DFT results

* ordered HgSe$_{0.5}$Te$_{0.5}$ [I2$_{1}$2$_{1}$2$_{1}$]: MACE-MPA-0 (machine-learned potential) E$_{rel}$ (reference: P$\bar{4}$m2 ordering, 33% unlike pairs) -2.226 meV per atom